Within r²SCAN, MoTaC (C2/m) is found to have a 5d orbital population per Ta atom (occupied states) of 3.8, a centroid of the occupied Ta 5d PDOS (EF = 0) of -3.45 eV, a 4d orbital population per Mo atom (occupied states) of 5.1, a centroid of the occupied Mo 4d PDOS (EF = 0) of -3.21 eV, a 2p orbital population per C atom (occupied states) of 3.2 and a centroid of the occupied C 2p PDOS (EF = 0) of -5.37 eV.